ZrTa3AlC5 in R3m, -1.5% uniaxial strain along [0001]; DFT-LDA; cell volume per atom 10.8 Å³ per atom
V3Mn3B in Fd-3m; DFT (PBE); cell volume per atom 11.7 Å³ per atom